Compound & Space group & Method & Atomic volume [Å3/atom] \\
\hline
tetragonal Na4ZnHg3As4 & #121 & PET-OMat-S (machine-learned potential) & 24.0 \\
GeHf2N4 & Pm & PET-OMAD-S (machine-learned potential) & 15.0 \\
AlInGa2Sb4 & P-42m & r2SCAN meta-GGA & 30.5 \\
orthorhombic MoCr2Ge6 & #21 & DFT-LDA & 13.6 \\